Calculations on the (11-20) face of Mn2Fe2Co in R3m, rhombohedral (t_film = 3.6 Å) with r2SCAN meta-GGA (remark: doubtful) yield an electron work function of 3.7 eV.
Calculations on the neutral Ag vacancy (site 4 of 4) in Ag7Cu in P-1, triclinic (24-site supercell, μ_Cu at the Cu-rich limit) with HSE06 hybrid DFT (remark: doubtful: it includes the strain energy of another functional's geometry) yield a formation energy E_f of 0.8 eV.
With HSE06 hybrid DFT, we obtain for TiIr2Al8 in Immm, orthorhombic (remark: doubtful: the average over energy may be far from the value at the Fermi level itself, and can even change the other way) an electronic density of states near the Fermi level (within about 0.4 eV) of 0.240 states/eV per atom.
Calculations on the neutral Al vacancy (site 1 of 3) in WAl3 in Pmm2, orthorhombic (simulation box of 32 atoms) with DFT (PBEsol) yield an electronic density of states near the Fermi level (within about 0.4 eV) of 0.386 states/eV per atom.
Calculations on an Ir-on-Sr substitution (9-fold site) in Ruddlesden–Popper Sr3Ti2O7 (1 out of 12) with r2SCAN meta-GGA yield a net spin magnetization integrated over the cell of 1 Bohr magnetons and a largest on-site spin moment of 0.539 Bohr magnetons.
With MGGAC, we obtain for the (100) face of Sc3SnO in P4/mbm, tetragonal (t_film = 9.2 Å) an electron work function of 2.7 eV.
With r2SCAN+rVV10, we obtain for Zn3Sn5O8 in P4mm, tetragonal a CBM effective mass of 0.80 m_e.
Calculations on Pd substituting for Cu in ScAuCuGa in F-43m (1 in 8) with HSE06 hybrid DFT yield an electronic density of states near the Fermi level (within about 0.4 eV) of 0.297 states/eV per atom.
With r2SCAN meta-GGA, we obtain for the (10-10) surface of Ti3Co2Ga3 in P-62m (5.7 Å film) a γ_surf of 2.4 J/m2.
With DFT (PBEsol), we obtain for the (11-20) face of LaZnAsN in P63mc, hexagonal (t_film = 4.0 Å) an electronic density of states near the Fermi level (within about 0.2 eV) of 0.889 states/eV per atom.
Calculations on the (100) face of K2HOCl in P21/m, monoclinic (t_film = 12.1 Å) with r2SCAN+D3(BJ) yield an ionization potential of 4.7 eV.
With DFT (PBEsol), we obtain for the (11-20) face of BaLaNO in R3m, rhombohedral (t_film = 11.3 Å) a γ_surf of 0.8 J/m2.
Calculations on the (10-10) face of NbMo6 in R-3, rhombohedral (t_film = 10.2 Å) with DFT (PBEsol) yield an electronic density of states near the Fermi level (within about 0.2 eV) of 0.776 states/eV per atom.
Calculations on Co at a substitutional site in α-titanium (1 out of 36) with HSE06 hybrid DFT yield an electronic density of states near the Fermi level (within about 0.4 eV) of 0.741 states/eV per atom.
With r2SCAN meta-GGA, we obtain for SrMgZn in P4/nmm an average volume per atom of 28 Å³ per atom.
With WC, we obtain for InSnBr3 in R-3, rhombohedral a theoretical E_g^dir of 1.979 eV.
With DFT (PBEsol), we obtain for the (100) face of BaTiNiAs2 in I-4m2, tetragonal (t_film = 6.0 Å) a largest on-site spin moment of 0.513 Bohr magnetons.
With r2SCAN meta-GGA, we obtain for the (100) surface of CaY3Zr2N6 in C2/m (7.1 Å film) a γ_surf of 1.4 J/m2.
Calculations on a Co-on-Pt substitution in PdPtGe in I-4m2, tetragonal (dopant: Co, 12.5%) with N12 yield an electronic density of states near the Fermi level (within about 0.4 eV) of 0.415 states/eV per atom.
Calculations on a (110) film of Sr2MgZn (roughly 14 angstroms thick, using the ordered phase's crystallographic axes, outermost zinc atoms replaced by mercury) with DFT (PBEsol) yield an electron work function of 2.8 eV.
With r2SCAN+rVV10, we obtain for Hf3MnN in Cmcm, orthorhombic a ΔE_f of -0.8 eV per atom.
With DFT (PBEsol), we obtain for the neutral Se vacancy in a sheet of Hf5S8Se2 (simulation box of 30 atoms) (remark: doubtful: the moment doesn't fit the electron count, so bands are partly filled on this k-mesh) a theoretical largest energy gap near the Fermi level of 1.029 eV and a theoretical E_LUMO − E_HOMO of 0.000 eV.
Calculations on a Sb-on-Si substitution in Fe3C-type Pt3Si (1 out of 8) with DFT (PBEsol) yield an electronic density of states near the Fermi level (within about 0.4 eV) of 0.303 states/eV per atom.
Calculations on Nb2Ru in P-3m1, trigonal with r2SCAN+SOC yield an electronic density of states near the Fermi level (within about 0.2 eV) of 0.433 states/eV per atom.
Calculations on Hf2NiP in P21/m, monoclinic with PBEsol+DMFT yield a largest paramagnetic-state d-shell local moment at long times of 0.041 Bohr magnetons, a maximum short-time (τ = 0) d-shell moment of 1.050 Bohr magnetons and a mass enhancement factor of 1.069.
With DFT (PBEsol), we obtain for a neutral H interstitial in RbKI2O6 in Pm (30-atom cell, from the pure elements) a formation energy E_f of 2.5 eV.
With DFT (PBEsol), we obtain for the (10-10) face of Y3Ag3Si2Ge in P-62m, hexagonal (t_film = 12.1 Å) a theoretical band gap E_g of 0.0 eV.
Calculations on CaLaAgTe3 in Cmcm with MACE-MPA-0 (machine-learned potential) yield a bulk modulus B_0 of 32 GPa.
Calculations on CaSn2O4 in Imma, orthorhombic with HSE06 hybrid DFT yield a theoretical largest energy gap near the Fermi level of 2.482 eV and a theoretical E_LUMO − E_HOMO of 2.482 eV.
With PBEsol+SOC, we obtain for SmTiGe in I4/mmm, tetragonal a magnetic moment of 2.2 μB per atom.
Calculations on a B-on-Ge substitution in Sr2GeO4 (strontium orthogermanate) in P21/c, monoclinic (1 out of 4) with DFT (PBEsol) yield a theoretical largest energy gap near the Fermi level of 3.038 eV and a theoretical E_LUMO − E_HOMO of 0.417 eV.
Calculations on the (11-20) face of SrGaSi in P-6m2, hexagonal (t_film = 4.2 Å) with r2SCAN+rVV10 (remark: doubtful) yield an electronic density of states near the Fermi level (within about 0.2 eV) of 0.857 states/eV per atom.